DFT results

## MgBiLa3O4 in I4mm, elements: metals
r2SCAN meta-GGA results
energy cost of the most favourable interchange of two atoms of different species: 1.73 eV

## half-Heusler RhScTe, elements: metals
r2SCAN meta-GGA results
remark: another defect is cheaper
energy cost of the most favourable interchange of two atoms of different species: 5.46 eV

## Sn3NiY3 in C2/m
r2SCAN meta-GGA results
energy cost of the most favourable interchange of two atoms of different species: 1.65 eV

## In2AsSe in P4/mmm
r2SCAN meta-GGA results
energy cost of the most favourable interchange of two atoms of different species: 1.93 eV

## VHgAgO4 in C2/c, elements: metals
r2SCAN meta-GGA results
energy cost of the most favourable interchange of two atoms of different species: 0.32 eV

## ZnMn4C2 in Pnma, elements: metals
r2SCAN meta-GGA results
energy cost of the most favourable interchange of two atoms of different species: 2.09 eV

## Heusler TiCo2Ge, elements: metals
r2SCAN meta-GGA results
energy cost of the most favourable interchange of two atoms of different species: 2.73 eV

## Sc3RbTe5 in C2/m, elements: metals
r2SCAN+rVV10 results
remark: another defect is cheaper
energy cost of the most favourable interchange of two atoms of different species: 2.79 eV